{"compound": "silicon at the Σ19 (331)[1-10] symmetric tilt grain boundary in face-centered cubic aluminum", "system": "solute at the most compressed Al site of the GB, 1 atom per 0.87 nm²", "method": "DFT (r2SCAN)", "remark": "this method missed its lab check", "energy of the segregated solute minus that of the solute on a substitutional site in bulk Al [eV]": -0.04}
{"compound": "Zr segregant at the Ti-terminated Al(111)/TiN(111) coincidence interface", "system": "most open Al site, solute density 1/0.90 nm⁻², coincidence cell 13:12, twist 16.1°, ε(TiN) = -1.7%, -1.7%", "method": "DFT (r2SCAN)", "remark": "not checked against measurements; an idealized interface, with no sites tried inside the TiN; may depend on the cell's size", "energy of the segregated solute minus that of the solute on a substitutional site in bulk Al [eV]": 0.64}